Calculated properties

With HSE06 hybrid DFT, we obtain for the (110) surface of Ti2Se (space group C2/m) (9.8 Å film) a work function of 3.43 eV. With r2SCAN+SOC, we obtain for the tetragonal Al5Ta4(100) surface (space group I4/mmm, #139) (8.8 Å thick film) a work function of 3.95 eV. With r2SCAN+rVV10, we obtain for the tetragonal Co4Fe(100) surface (space group I4/m, #87) (9.4 Å thick film) a work function of 4.47 eV. Calculations on the orthorhombic Ga2Ti3Hf(110) surface (space group Pmc21, #26) (9.5 Å thick film) with r2SCAN+SOC yield a work function of 3.37 eV. With r2SCAN meta-GGA, we obtain for the (110) surface of Ni3In4 (space group C2/m) (11.6 Å film) a work function of 4.20 eV. With DFT (PBEsol), we obtain for a thin (101)-oriented layer of PdPt4Fe (slab thickness of about 11 Å) a work function of 5.20 eV. Calculations on the tetragonal Al5Cu4Rh(110) surface (space group P4/m, #83) (18.6 Å thick film) with DFT (PBEsol) yield a work function of 4.28 eV. Calculations on the monoclinic Pd3PtP(110) surface (space group C2/m, #12) (10.6 Å thick film) with DFT (PBEsol) yield a work function of 4.80 eV. Calculations on the (100) surface of WZnAl2 (space group I-4m2) (5.5 Å film) with SCAN+rVV10 yield a work function of 4.51 eV. Calculations on the orthorhombic In2AgNi(010) surface (space group Imm2, #44) (10.8 Å thick film) with optB86b-vdW (remark: doubtful: the cell's symmetry or starting geometry may have kept it from a lower structure) yield a work function of 4.41 eV. With r2SCAN meta-GGA, we obtain for the cubic CuAuYMg(110) surface (space group F-43m, #216) (4.7 Å thick film) a work function of 3.21 eV. With SOGGA, we obtain for the rhombohedral Rh4FeSi2(0001) surface (space group R-3m, #166) (6.6 Å thick film) a work function of 4.48 eV. With DFT-LDA, we obtain for a 2D slab of rhombohedral TaZrTiSe6 (space group R3, #146) (number of layers: 2) a work function of 5.35 eV. With DFT (PBEsol), we obtain for the tetragonal Pt2MnZr(100) surface (space group I4/mmm, #139) (12.0 Å thick film) a work function of 4.27 eV. With optB88-vdW, we obtain for the (100) surface of BaIrPtGa2 (space group P4/nmm) (8.7 Å film) a work function of 3.21 eV. Calculations on the (10-10) surface of Ag2CrO2 (space group P-3m1) (7.6 Å film) with HSE06 hybrid DFT yield a work function of 4.82 eV.